First-principles data

(0001)-oriented β-Si3N4 with 6.0 NH2 and 6.0 NH surface species per nm², band of the bend of NH bonded to two Si (the higher in wavenumber of 2 such; 2 modes per cell) at the reacting site after the step N-H* + N-Hf(NH2)3* → (N)2Hf(NH2)2* + NH3 (earlier: HfCl4 binds at N-H and loses Cl as HCl, then NH3 replaces the grafted group's Cl with NH2, releasing HCl (three times)), simulation cell of 1.5 nm² / PBEsol (remark: such values missed their lab check in r2SCAN+rVV10; the product may have lower forms) / harmonic wavenumber (intensity-weighted mean) 1138 cm-1
amorphous InGaZnO4 with a surface OH density of 6.9 nm⁻², band of the bend of OH bonded to two Zn (one mode per cell) at the reacting site before the step O-H* + SiH3(NiPr2) → O-SiH3* + HNiPr2, simulation cell of 1.2 nm² / rev-vdW-DF2 (remark: such values missed their lab check in r2SCAN+rVV10; one small patch, and a learned potential made the glass) / harmonic wavenumber 869 cm-1
(2×1) reconstruction of clean Si(001), band of the scissor of GeH2 bonded to two Ge (mixed with the scissor of GeH2 bonded to Ge; one mode per cell) at the reacting site after the step Ge2H6(g) → Ge2H5* + H* (at the two atoms of one dimer (bare Ge and bare Ge)), simulation cell of 2.4 nm² / PBEsol (remark: the product may have lower forms) / harmonic wavenumber 812 cm-1
clean (-111) facet of m-HfO2, gain peak (mostly the C-H stretch of CH3 bonded to N) in the infrared difference spectrum (after less before, reacting groups only, field normal to the surface, 20 cm-1 line width) of the step SiMe2(NMe2)2 → SiMe2(NMe2)* + NMe2*, simulation cell of 1.3 nm² / r2SCAN+rVV10 (remark: such values missed their lab check in r2SCAN+rVV10; the product may have lower forms) / harmonic wavenumber 3078 cm-1
amorphous SiO2 with 4.1 OH per nm², band of the bend of OH bonded to Si (mixed with the motion of the slab's own bonds; the 3rd highest in wavenumber of 3 such; 2 modes per cell) at the reacting site after the step O-H* + O-MoOCl3* → (O)2MoOCl2* + HCl (earlier: MoOCl4 binds at O-H and loses Cl as HCl), 1.5 nm² cell / rev-vdW-DF2 (remark: such values missed their lab check in r2SCAN+rVV10; one small patch, and a learned potential made the glass; the product may have lower forms) / harmonic wavenumber (intensity-weighted mean) 840 cm-1
otherwise clean Si0.75Ge0.25(001)-2×1, band of the Si-H stretch of SiH bonded to three Si (one mode per cell) at the reacting site before the step Cl* + H* → HCl(g) (at neighbouring atoms of two dimers in one row (Si-Cl and Si-H)), simulation cell of 2.4 nm² / rev-vdW-DF2 / harmonic wavenumber 2100 cm-1
bixbyite indium sesquioxide (Ia-3), Zn substituting for In neighboring N substituting for O, charge +4, C1 symmetry, local vibrational mode: the 2nd highest of 4 found about its light atoms, mainly a stretch of O-N / HSE06 at r2SCAN's lattice (remark: its lab check passed, but had no case like this; the defect has a further local mode, which wasn't calculated) / harmonic wavenumber 1441 cm-1
gallium(III) nitride, Ga vacancy defect neighboring S substituting for N, charge +1, C3v symmetry, local vibrational mode: the only one, 2-fold degenerate, in a phonon gap / r2SCAN (remark: its lab check passed, but had no case like this; the ground state's spin is unsure) / harmonic wavenumber 356 cm-1
cadmium(II) telluride, Te vacancy defect neighboring P substituting for Te, charge +1, Cs symmetry, local vibrational mode: the 2nd highest of 4 found about its light atoms / r2SCAN / harmonic wavenumber 313 cm-1 / harmonic wavenumber (64-site cell, one k-point) 312 cm-1
wurtzite AlN (P63mc), Ti on Al's site next to interstitial H, charge -1, Cs symmetry, local vibrational mode: the 3rd highest of 3 / HSE06 at r2SCAN's lattice / harmonic wavenumber 1238 cm-1
bare Ru(0001), band of the skeletal bend at C bonded to O and W (mixed with the skeletal bend at W bonded to five C and four Ru; the higher in wavenumber of 2 such; 5 modes per cell) at the reacting site after the step W(CO)6 → W(CO)5* + CO*, 1.0 nm² cell / rev-vdW-DF2 (remark: such values missed their lab check in r2SCAN+rVV10; the product may have lower forms) / harmonic wavenumber (intensity-weighted mean) 490 cm-1
4H-carborundum, N interstitial defect neighboring N substituting for C, 4H polytype, charge +1, Cs symmetry, local vibrational mode: the 5th highest of 5, in a phonon gap / r2SCAN (remark: its lab check passed, but had no case like this) / harmonic wavenumber 646 cm-1